Computed values

Hf2Pd2In [P4/mbm]
functional: LAK
remark: not checked against measurements; the lattice has imaginary phonons at 295 K in one or more functionals
spin-summed Fermi surface area: 18.7 Å⁻²
average Fermi velocity: 5.47 ×10⁵ m/s
g(E<sub>F</sub>), electronic density of states per atom at the Fermi level: 0.467 states/(eV atom)

hydroxylated α-cristobalite SiO<sub>2</sub>(101) (single silanols, 4.9 OH/nm²), band of the bend of OH bonded to Si (the 2nd highest in wavenumber of 3 such; one mode per cell) at the reacting site after the step O-H* + SiMe2(NMe2)2 → O-SiMe(NMe2)2* + CH4, 1.6 nm² per periodic cell
functional: DFT-PBEsol
remark: not checked against measurements; the product may have lower forms; rough, from few k-points
in-plane IR intensity per cell (x + y): 18 km/mol

IGZO [P2/m], V<sub>O</sub>-Al<sub>Ga</sub> pair, with an ordered cation distribution, O site with local environment 2 Ga + 2 Zn, mean neighbour distance 1.99 Å, net spin moment 1 μB when the charge is +1 and 0 μB when it is 0, in a metastable geometry when it is +1
functional: HISS
remark: one charge is never the lowest (negative U); the pair isn't bound at some charges; such values missed their lab check
vertical optical ionization energy, electron to the conduction band, initial charge state 0: 2.64 eV
vertical emission energy for radiative hole capture at charge state 0: 1.41 eV

dissociation of adsorbed AlH<sub>2</sub>Cl into adsorbed AlHCl and H on Ru(0001)
functional: r2SCAN+rVV10//rev-vdW-DF2
remark: the same calculation in rev-vdW-DF2 missed its lab check
E<sub>TS</sub> − E<sub>IS</sub>, with the adsorbed reactant as initial state: 0.08 eV
transition-state energy relative to the gas-phase reactant: -4.01 eV

amorphous gallium-zinc oxide (1:1 Ga:Zn), O atom (bonded to 2 Ga and 1 Zn; 3.73 Å from the defect) at an O vacancy holding one H (charge -1; as H on metal; the missing O was bonded to 2 Ga and 1 Zn; nearest metals Ga at 1.9 Å, Zn at 1.9 Å, Ga at 2.4 Å, Zn at 3.2 Å and Ga at 3.3 Å)
functional: LAK on r2SCAN geometries
remark: such values missed their lab check; a learned potential made the glass; metals trap two of the electrons, and in HSE06 such forms are almost never as stable as charge +1
C_Q (e²qQ/h) of ¹⁷O: 5.34 MHz

Zr substituting for Ni at the Σ9 (221)[1-10] symmetric tilt grain boundary in CsCl-type NiAl, one solute atom per 0.74 nm²
functional: DFT-PBEsol
remark: not checked against measurements; a lower, rearranged form isn't counted
solute binding energy at the most stable site relative to a substitutional site in bulk NiAl, negative if bound: -1.50 eV

O-site N in amorphous In-Zn mixed oxide ([In]:[Zn] = 5:1), at an O site originally bonded to Zn at 2.04 Å, In at 2.27 Å, In at 2.32 Å, In at 2.43 Å, In at 2.53 Å
functional: HISS
remark: a learned potential made the glass; not checked against measurements, and a related check on crystals missed; one site in one model
ΔE for filling V_O with ½N<sub>2</sub> (q = +2 → -1, E<sub>F</sub> = E<sub>CBM</sub>, negative if favorable): 0.58 eV

the reaction AlH* → Al* + H* on Al-terminated γ-TiAl(110)
functional: r2SCAN+rVV10//rev-vdW-DF2
remark: the same calculation in rev-vdW-DF2 missed its lab check; the slab's lower magnetic state isn't used
E<sub>TS</sub> − E<sub>IS</sub>, with the adsorbed reactant as initial state: 1.08 eV